DFT results

Calculations on PbSi4C5 in I-4m2 with BLYP yield a calculated bandgap of 1.10 eV.

With LDA+SOC, we obtain for trigonal Si2GeSn in #156 (at 4 GPa) a calculated bandgap of 0.00 eV.